Simulation summary

An O atom (in a molecule with no bond to the surface; bonded to H and C; accepting an H bond from O, donating an H bond to O) of intact adsorbed MeOH on amorphous SiO2 with 4.1 OH per nm² (coverage 0.69 per nm²) was studied in PBEsol ΔSCF on r2SCAN+rVV10 geometries (remark: its lab check passed, but had no case like this; one small patch, and a learned potential made the glass; the surface is metastable, as it has a lower form), where its core-level O 1s binding energy (from the vacuum level of the adsorbate-free surface, calibrated to one measured line) equals 538.79 eV and its core-level O 1s binding-energy shift (relative to the substrate's own line) equals 0.63 eV.